Simulation summary

Q: What does r2SCAN+rVV10 give for Cs3Hg2Cl7 [I4/mmm]?
A: The atomic volume is 32 Å^3/atom.

Q: What does r²SCAN give for Sc₅Zn₂Bi [I4/mcm]?
A: The reflectance dip wavelength is 430 nm and the dip reflectivity R_dip is 36 %.

Task: estimate the r²SCAN result for Pd8Sn2B [Immm].
Answer: real relative permittivity (n² − k²) at 633 nm -5.7 and optical dielectric constant (imaginary part, 633 nm) 15

Task: estimate the r²SCAN result for YAu₂Ga₂ [P4/nmm].
Answer: shear modulus G 27.7 GPa, tensile modulus 76.7 GPa, Poisson coefficient 0.38, theoretical density 10.6 g cm⁻³, bulk modulus B 110 GPa and universal anisotropy index (5G_V/G_R + K_V/K_R − 6) 0.56

Task: estimate the HSE result for Fe₃ZnSb₈ [P2/m].
Answer: computed energy gap 0.0 eV

Task: estimate the r²SCAN result for MgMn₂Ga₂ [P4/mbm].
Answer: worst-axis ρ_0λ 33.2 ×10⁻¹⁶ Ω m² and transport spin polarisation 51 %

Q: What does r²SCAN give for Ca₃IrSi₃ [Cmcm]?
A: The shear modulus G is 50.4 GPa, the tensile modulus is 125 GPa, the Poisson coefficient is 0.24, the theoretical density is 4.52 g cm⁻³, the bulk modulus B is 78.6 GPa and the universal anisotropy index (5G_V/G_R + K_V/K_R − 6) is 0.49.

Q: What does r²SCAN give for Ni2IrSn4 [C2/m]?
A: The worst-axis ρ_0λ is 25.6 ×10⁻¹⁶ Ω m².